Computed values

gas-phase electron-impact dissociative ionization e + ZnFCl → ZnCl⁺ + F + 2e by ωB97M-V//ωB97X-D3(BJ) (remark: not checked against measurements) -> reaction threshold energy from thermochemistry at 0 K 14.03 eV
zinc-blende BP, interstitial Al (Alᵢ), charge +3, no free-carrier scattering, 1e20 defects/cm³, 300 K, relaxation-time approximation by PBEsol (partly with r2SCAN force constants) + T-matrix and Boltzmann transport (remark: the same calculation in r2SCAN missed its lab check on dopants that give free carriers; from a small supercell, whose images affect the defect strongly) -> frequency below which phonons carry 50% of the heat 3.6 THz, cutoff phonon mean free path for 50% accumulation of κ_lat 890 nm
gaseous MoOClI⁻, doublet, anion of: chloroiodooxomolybdenum by ωB97X-D3(BJ) -> stockholder (Hirshfeld) charge on Mo 0.20 e, stockholder (Hirshfeld) charge on O -0.41 e, stockholder (Hirshfeld) charge on Cl -0.39 e, stockholder (Hirshfeld) charge on I -0.40 e, Hirshfeld spin density on Mo 0.92, Hirshfeld spin density on O -0.03
W(110) slab with a NO adsorbate layer, 1.14 nm² cell by rev-vdW-DF2 (remark: a forced packing, past saturation) -> ΔE_ads per adsorbate (mean, 18.4 nm^-2, negative = exothermic) -1.88 eV
CH3C(CH3)C(CH3)CH3 adsorbed on Ru(10-15) by rev-vdW-DF2 -> change in zero-point energy upon adsorption -0.04 eV, net charge of the adsorbed species by Bader analysis -0.15 e, Δφ on adsorption at 1.35 nm² per adsorbate -0.71 eV, highest-frequency harmonic mode of the adsorbate 3022 cm⁻¹
amorphous SiO2 with 4.1 OH per nm², reaction O-H* + CoCp2 → O-Co(C5H5)* + CpH (CoCp2 = bis(cyclopentadienyl)cobalt) at a full inhibitor layer of acetic acid (bound by AcOH + OH* → C2H3O2* + H2O; 3.4 per nm²), 1.45 nm² cell by r2SCAN+rVV10 (remark: not checked against measurements; an unconfirmed saddle; one patch of a glass that a learned potential made; the slab has a lower form) -> energy of the transition state with respect to the separated reactants 0.99 eV, activation barrier relative to the adsorbed state 1.60 eV, ΔE‡ shift of the TS level by the inhibitor (inhibited − uninhibited, best site on each) 0.97 eV
amorphous InGaZnO4 of low density (5.24 g/cm³), O atom (neighbours Ga at 1.84 Å (which has 4 O), Zn at 1.86 Å (3 O), In at 2.17 Å (4 O); 2.33 Å from the defect) at an O vacancy (charge +1; the missing O was bonded to 1 In and 3 Zn; nearest metals In at 1.9 Å, Zn at 2.3 Å, Zn at 2.3 Å, Zn at 2.5 Å and Ga at 3.8 Å) by LAK on r2SCAN geometries (remark: a learned potential made the glass; this form is never the stable one in HSE06) -> s-orbital spin population in the atom's PAW sphere 0.009 electrons, on-site p spin magnetisation within the PAW radius 0.053 electrons
the gas-phase reaction ReCp(C2H4)(CO)2 → ReCp(C2H4)(CO) + CO by a collision-limit estimate on PBE0-D3(BJ) (remark: not checked against measurements) -> log10 of the upper-bound first-order rate constant (s⁻¹) in the high-pressure limit at 200 °C -10.9, log10 of the upper-bound first-order rate constant (s⁻¹) in the high-pressure limit at 300 °C -5.9, log10 of the upper-bound first-order rate constant (s⁻¹) in the high-pressure limit at 400 °C -2.3